Crystal; Method; Remark; ΔE_sub of Al relative to the most stable Al state there [eV]; Energy difference between the substitutional Al–vacancy pair on Mo sites and the most stable state of Al there [eV]
grain boundary diffusion of Al in bcc Mo along the Σ3(112)[1-10] symmetric tilt boundary; r²SCAN; this method missed its lab check; 0.00; 2.58